Computed values

diamond cubic Si [No. 227], substitutional Ag impurity (Ag_Si), charge 0, spin 1/2, about Cs symmetry, nucleus: Ag with 4 Si at 2.45 to 2.48 Å, part of the defect, 2.47 Å from the atom with the most spin; hybrid DFT (HSE06) (remark: transition-metal guests' couplings missed their lab check; not the lowest state that a search found; not HSE06's ground state; may be spin-contaminated; sensitive to the k-mesh; rough, as it's sensitive to the k-mesh); anisotropic ¹⁰⁷Ag hyperfine constant b (A_∥ = a + 2b): 34.5 MHz